{"compound": "Ba2NiOsO6", "space_group": "P-3m1", "method": "r²SCAN+U", "absorption cross section per particle volume (C_abs/V) for a small sphere immersed in water, 400 to 700 nm [μm²/μm³]": 4.8, "absorption cross section per particle volume (C_abs/V) for a small sphere immersed in water, 700 to 1350 nm [μm²/μm³]": 1.3}
{"compound": "FePd6In", "space_group": "P4/mmm", "method": "DFT-r2SCAN", "absorption cross section per particle volume (C_abs/V) for a small sphere immersed in water, 400 to 700 nm [μm²/μm³]": 14, "absorption cross section per particle volume (C_abs/V) for a small sphere immersed in water, 700 to 1350 nm [μm²/μm³]": 3.8}
{"compound": "tetragonal Ba2InGa4Al3", "space_group": "P-4m2, no. 115", "method": "DFT-r2SCAN", "absorption cross section per particle volume (C_abs/V) for a small sphere immersed in water, 400 to 700 nm [μm²/μm³]": 10, "absorption cross section per particle volume (C_abs/V) for a small sphere immersed in water, 700 to 1350 nm [μm²/μm³]": 4.8}
{"compound": "Mn2Ni4Zn3", "space_group": "P-3m1", "method": "DFT-r2SCAN", "absorption cross section per particle volume (C_abs/V) for a small sphere immersed in water, 400 to 700 nm [μm²/μm³]": 18, "absorption cross section per particle volume (C_abs/V) for a small sphere immersed in water, 700 to 1350 nm [μm²/μm³]": 6.9}
{"compound": "ScAgZnIn", "space_group": "F-43m", "method": "DFT-r2SCAN", "absorption cross section per particle volume (C_abs/V) for a small sphere immersed in water, 400 to 700 nm [μm²/μm³]": 15, "absorption cross section per particle volume (C_abs/V) for a small sphere immersed in water, 700 to 1350 nm [μm²/μm³]": 4.6}
{"compound": "rhombohedral KCu4Sb2", "space_group": "R-3m, no. 166", "method": "DFT-r2SCAN", "absorption cross section per particle volume (C_abs/V) for a small sphere immersed in water, 400 to 700 nm [μm²/μm³]": 15, "absorption cross section per particle volume (C_abs/V) for a small sphere immersed in water, 700 to 1350 nm [μm²/μm³]": 9.1}
{"compound": "orthorhombic Pd6GeBi2", "space_group": "Immm, no. 71", "method": "DFT-r2SCAN", "absorption cross section per particle volume (C_abs/V) for a small sphere immersed in water, 400 to 700 nm [μm²/μm³]": 19, "absorption cross section per particle volume (C_abs/V) for a small sphere immersed in water, 700 to 1350 nm [μm²/μm³]": 4.7}
{"compound": "orthorhombic Hf3Cu4Si4", "space_group": "Immm, no. 71", "method": "DFT-r2SCAN", "absorption cross section per particle volume (C_abs/V) for a small sphere immersed in water, 400 to 700 nm [μm²/μm³]": 10, "absorption cross section per particle volume (C_abs/V) for a small sphere immersed in water, 700 to 1350 nm [μm²/μm³]": 5.6}
{"compound": "tetragonal Pd9PtSn2", "space_group": "P4/mmm, no. 123", "method": "DFT-r2SCAN", "absorption cross section per particle volume (C_abs/V) for a small sphere immersed in water, 400 to 700 nm [μm²/μm³]": 16, "absorption cross section per particle volume (C_abs/V) for a small sphere immersed in water, 700 to 1350 nm [μm²/μm³]": 3.8}
{"compound": "hexagonal YPd2Pt3", "space_group": "P6/mmm, no. 191", "method": "DFT-r2SCAN", "absorption cross section per particle volume (C_abs/V) for a small sphere immersed in water, 400 to 700 nm [μm²/μm³]": 16, "absorption cross section per particle volume (C_abs/V) for a small sphere immersed in water, 700 to 1350 nm [μm²/μm³]": 4.1}
{"compound": "hexagonal CaZn5", "space_group": "P6/mmm, no. 191", "method": "DFT-r2SCAN", "absorption cross section per particle volume (C_abs/V) for a small sphere immersed in water, 400 to 700 nm [μm²/μm³]": 13, "absorption cross section per particle volume (C_abs/V) for a small sphere immersed in water, 700 to 1350 nm [μm²/μm³]": 6.1}
{"compound": "orthorhombic TmNiSi2", "space_group": "Cmcm, no. 63", "method": "DFT-r2SCAN", "absorption cross section per particle volume (C_abs/V) for a small sphere immersed in water, 400 to 700 nm [μm²/μm³]": 15, "absorption cross section per particle volume (C_abs/V) for a small sphere immersed in water, 700 to 1350 nm [μm²/μm³]": 7.8}